At the MACE-MPA-0 (machine-learned potential) level, TaPt6Sn (P4/mmm) shows a formation energy of -0.5 eV per atom.